Calculated properties

Compound	Space group	Functional	Cell parameter a [Å]	c-axis length [Å]	Density ρ [g cm⁻³]	Average nearest-neighbor distance [Å]
SnHgSe	P3m1	GGA-PBEsol	4.135	5.341	8.361	2.909
In2Ga3As3Sb2	R3m	r2SCAN meta-GGA	4.263	52.50	5.469	2.555
Ba4H4At3I	I4mm	r2SCAN meta-GGA	6.757	16.08	5.926	3.025
RbCoSe2	I-4m2	GGA-PBEsol	3.963	12.39	5.161	2.545